DFT-PBEsol run on zinc-blende GaP (F-43m), (110) surface, 9.6 Å film finished: surface energy γ = 0.9 J m-2; vs measured: surface energy = 1.5 J/m² (single crystal, (110) face, indentation bend fracture)
MACE-MPA-0 (machine-learned potential) run on titanium palladium silicide TiPdSi₂ (Pmc2₁), (010) facet, film 14.3 angstroms in thickness finished: surface energy γ = 1.4 J m-2
PET-OMAD-S (machine-learned potential) run on TiPtSiGe (Pmc2₁), (010) facet, film 6.5 angstroms in thickness finished: surface energy γ = 1.6 J m-2
DFT-PBE run on K5Ca2Bi3 (I4/mmm), (100) surface, 8.5 Å film finished: surface energy γ = 0.3 J m-2
DFT-PBEsol run on Pt₃TeSSe₄ (Cm), (010) facet, film 5.7 angstroms in thickness finished: surface energy γ = 0.9 J m-2
SevenNet-l3i5+D3(BJ) (machine-learned potential) run on potassium tetrafluoroaluminate (I4̄m2), (100) facet, film 18.3 angstroms in thickness finished: surface energy γ = 0.3 J m-2
DFT-PBE run on lanthanum iridium phosphide LaIrP (I4₁md), (110) facet, film 5.8 angstroms in thickness (remark: doubtful: it includes the strain energy of another functional's geometry) finished: surface energy γ = 1.0 J m-2
DFT-PBE run on tetragonal diplatinum silicide, (100) facet, film 7.9 angstroms in thickness finished: surface energy γ = 1.5 J m-2
DFT-r2SCAN run on PtNiGeSi (Pmc2₁), (010) facet, film 17.9 angstroms in thickness finished: surface energy γ = 2.0 J m-2
MACE-MPA-0 (machine-learned potential) run on zirconium nitride (P6₃/mmc), (101̄0) facet, film 5.5 angstroms in thickness finished: surface energy γ = 2.0 J m-2
MACE-MPA-0 (machine-learned potential) run on barium cobalt arsenide BaCo₂As₂ (I4/mmm), (101) facet, film 3.7 angstroms in thickness finished: surface energy γ = 1.0 J m-2
PET-OMat-S (machine-learned potential) run on Ni3Sn2Sb2 (C2/m), (001) surface, 10.2 Å film finished: surface energy γ = 0.7 J m-2
DFT-PBEsol run on hafnium titanate (P2₁/m), (010) facet, film 3.6 angstroms in thickness (remark: doubtful: it includes the strain energy of another functional's geometry) finished: surface energy γ = 0.7 J m-2
MACE-MPA-0 (machine-learned potential) run on titanium iridium oxide TiIrO₄ (Cmmm), (100) facet, film 9.6 angstroms in thickness finished: surface energy γ = 1.1 J m-2
PET-OMat-S (machine-learned potential) run on Si₃C₂Ge (C222₁), (110) facet, film 9.1 angstroms in thickness finished: surface energy γ = 1.3 J m-2
DFT-PBE run on B2 nickel monoaluminide, (110) facet, film 6.1 angstroms in thickness finished: surface energy γ = 1.6 J m-2
PET-MAD-S 1.6 (machine-learned potential) run on Ga₂S₂Se (Imm2), (100) facet, film 5.6 angstroms in thickness finished: surface energy γ = 0.5 J m-2
SevenNet-l3i5 (machine-learned potential) run on Mn-Sn compound Mn₃Sn (P6₃/mmc), (0001) facet, film 8.5 angstroms in thickness finished: surface energy γ = 1.3 J m-2
DFT (LDA) run on Ag-Cu-Sn compound Ag₂CuSn (Pmn2₁), (100) facet, film 4.6 angstroms in thickness (remark: doubtful: it includes the strain energy of another functional's geometry) finished: surface energy γ = 1.0 J m-2
DFT (LDA) run on AuSn2 (Fm-3m), (111) surface, 3.8 Å film finished: surface energy γ = 0.5 J m-2
EAM (force field) run on Fe-Co-Ni compound FeCoNi (Imm2), (100) facet, film 3.7 angstroms in thickness finished: surface energy γ = 2.0 J m-2
DFT-PBE run on strontium rhodium germanide SrRh₂Ge₂ (I4/mmm), (101) facet, film 7.9 angstroms in thickness finished: surface energy γ = 1.2 J m-2
SevenNet-l3i5 (machine-learned potential) run on Au-Cu-Sn compound AuCuSn₂ (Pnnm), (001) facet, film 8.6 angstroms in thickness finished: surface energy γ = 0.6 J m-2
DFT-PBE run on LiCoAs (P4/nmm), (001) surface, 18.2 Å film (remark: doubtful: it includes the strain energy of another functional's geometry) finished: surface energy γ = 0.4 J m-2
DFT-PBE run on Fe-Co-Ni compound Fe₂CoNi (Pmmm), (110) facet, film 6.2 angstroms in thickness finished: surface energy γ = 2.1 J m-2
DFT-PBE run on beta-germanium nitride (P6₃/m), (0001) facet, film 6.1 angstroms in thickness (remark: doubtful: it includes the strain energy of another functional's geometry) finished: surface energy γ = 1.9 J m-2
PW91 run on titanium monosulfide (P6̄m2), (112̄0) facet, film 6.4 angstroms in thickness (remark: doubtful: it includes the strain energy of another functional's geometry) finished: surface energy γ = 1.7 J m-2
DFT-PBEsol run on Ga₄AlPAs₄ (Cm), (010) facet, film 7.9 angstroms in thickness finished: surface energy γ = 0.7 J m-2
DFT-PBEsol run on InAl3N4 (Cm), (010) surface, 4.8 Å film finished: surface energy γ = 2.1 J m-2
DFT-PBE run on zinc tin oxide ZnSn₂O₅ (Cmcm), (001) facet, film 5.2 angstroms in thickness finished: surface energy γ = 1.6 J m-2
WC run on ferroelectric lithium tantalate (R3c), (112̄0) facet, film 10.4 angstroms in thickness (remark: doubtful: it includes the strain energy of another functional's geometry) finished: surface energy γ = 1.4 J m-2
DFT-PBE run on ZnSiO3 (C2/m), (100) surface, 5.9 Å film finished: surface energy γ = -0.4 J m-2